We ran BEEF-vdW on Ta (Im-3m) (+1% uniaxial strain along [001]) and found that its product of resistivity and electron mean free path in the ab plane is 4.309 10⁻¹⁶ Ω m², its ρλ along the c-axis is 4.461 10⁻¹⁶ Ω m², its strain energy is 0.578 meV/atom and its longitudinal stress in uniaxial tension (+) or compression (−) is 1.166 GPa.
When hexagonal LaY3 (P-6m2) (using the LaSc3 cell parameters) is calculated with DFT-r2SCAN, the product of resistivity and electron mean free path in the ab plane is 14.79 10⁻¹⁶ Ω m² and the ρλ along the c-axis is 9.850 10⁻¹⁶ Ω m².
We ran DFT-PBEsol on rhombohedral ScInN (R-3m) and found that its product of resistivity and electron mean free path in the ab plane is 14.37 10⁻¹⁶ Ω m², its ρλ along the c-axis is 23.49 10⁻¹⁶ Ω m², its ν_H is 0.397, its longitudinal wave velocity of the polycrystalline aggregate is 3.803 km/s, its polycrystalline transverse sound velocity is 1.572 km/s and its Debye temperature from elastic wave velocities is 199.3 K.
When SrCa2LiN (P4/mmm) is calculated with DFT-PBEsol, the product of resistivity and electron mean free path in the ab plane is 18.72 10⁻¹⁶ Ω m², the ρλ along the c-axis is 16.12 10⁻¹⁶ Ω m², the ν_H is 0.237, the longitudinal wave velocity of the polycrystalline aggregate is 5.349 km/s, the polycrystalline transverse sound velocity is 3.142 km/s and the Debye temperature from elastic wave velocities is 350.4 K.
We ran DFT-PBEsol on Ti2CuAl (P4/mmm) and found that its product of resistivity and electron mean free path in the ab plane is 6.151 10⁻¹⁶ Ω m² and its ρλ along the c-axis is 14.06 10⁻¹⁶ Ω m².
When tetragonal TiAl2Si (I4/mmm) is calculated with DFT (LDA), the product of resistivity and electron mean free path in the ab plane is 15.62 10⁻¹⁶ Ω m² and the ρλ along the c-axis is 14.47 10⁻¹⁶ Ω m².
When hcp Cd (P63/mmc) (at 3 GPa) is calculated with DFT-r2SCAN, the product of resistivity and electron mean free path in the ab plane is 12.44 10⁻¹⁶ Ω m² and the ρλ along the c-axis is 11.51 10⁻¹⁶ Ω m².
When tetragonal AlZrZn2 (P4/mmm) is calculated with DFT-r2SCAN, the product of resistivity and electron mean free path in the ab plane is 8.435 10⁻¹⁶ Ω m² and the ρλ along the c-axis is 21.11 10⁻¹⁶ Ω m².
When tetragonal Ni2In2SnSb (P-4m2) is calculated with DFT-PBEsol, the product of resistivity and electron mean free path in the ab plane is 13.57 10⁻¹⁶ Ω m², the ρλ along the c-axis is 19.08 10⁻¹⁶ Ω m², the ν_H is 0.326, the longitudinal wave velocity of the polycrystalline aggregate is 4.130 km/s, the polycrystalline transverse sound velocity is 2.098 km/s and the Debye temperature from elastic wave velocities is 259.6 K.
We ran DFT-PBEsol on tetragonal CsN2 (I4/mmm) and found that its product of resistivity and electron mean free path in the ab plane is 24.54 10⁻¹⁶ Ω m² and its ρλ along the c-axis is 12.17 10⁻¹⁶ Ω m².
We ran DFT-PBEsol on tetragonal TiNi2B2 (I4/mmm) and found that its product of resistivity and electron mean free path in the ab plane is 11.64 10⁻¹⁶ Ω m², its ρλ along the c-axis is 5.875 10⁻¹⁶ Ω m², its ν_H is 0.251, its longitudinal wave velocity of the polycrystalline aggregate is 8.348 km/s, its polycrystalline transverse sound velocity is 4.812 km/s and its Debye temperature from elastic wave velocities is 757.1 K.
When tetragonal Pt2MgGa (P4/mmm) (using the Pt2AgGa cell parameters) is calculated with DFT-r2SCAN, the product of resistivity and electron mean free path in the ab plane is 14.22 10⁻¹⁶ Ω m² and the ρλ along the c-axis is 11.79 10⁻¹⁶ Ω m².
We ran DFT-PBEsol on tetragonal YCu3P (P4mm) and found that its product of resistivity and electron mean free path in the ab plane is 14.53 10⁻¹⁶ Ω m², its ρλ along the c-axis is 15.55 10⁻¹⁶ Ω m², its ν_H is 0.298, its longitudinal wave velocity of the polycrystalline aggregate is 5.497 km/s, its polycrystalline transverse sound velocity is 2.950 km/s and its Debye temperature from elastic wave velocities is 398.9 K.
We ran DFT-r2SCAN on ZrRuSi2 (R-3m) (on the lattice of ZrCoSi2) and found that its product of resistivity and electron mean free path in the ab plane is 11.30 10⁻¹⁶ Ω m² and its ρλ along the c-axis is 19.77 10⁻¹⁶ Ω m².
When ZrCuAg (I4mm) is calculated with DFT-r2SCAN, the product of resistivity and electron mean free path in the ab plane is 18.12 10⁻¹⁶ Ω m² and the ρλ along the c-axis is 65.12 10⁻¹⁶ Ω m².
We ran DFT-PBEsol on trigonal Cu3Te2 (P-3m1) and found that its product of resistivity and electron mean free path in the ab plane is 14.08 10⁻¹⁶ Ω m², its ρλ along the c-axis is 24.95 10⁻¹⁶ Ω m², its ν_H is 0.365, its longitudinal wave velocity of the polycrystalline aggregate is 3.827 km/s, its polycrystalline transverse sound velocity is 1.763 km/s and its Debye temperature from elastic wave velocities is 222.4 K.